HSE06 on r²SCAN geometries gives an O atom (neighbours Ga at 1.82 Å (which has 3 O), In at 2.13 Å (5 O), In at 2.19 Å (6 O); 2.79 Å from the defect) at an O vacancy (charge +1; the missing O was bonded to 1 In and 2 Ga; nearest metals Ga at 1.8 Å, Ga at 2.0 Å, In at 2.5 Å, In at 3.2 Å and Ga at 3.7 Å) in amorphous InGaZnO₄ cooled from the melt at 3 K/ps (remark: not checked against measurements; a learned potential made the glass; this form is never the stable one in HSE06) an isotropic ¹⁷O hyperfine coupling of -22.8 MHz, a principal ¹⁷O hyperfine value (smallest in size) of -6.1 MHz, a principal ¹⁷O hyperfine value (middle in size) of -6.7 MHz and a principal ¹⁷O hyperfine value (largest in size) of -55.6 MHz.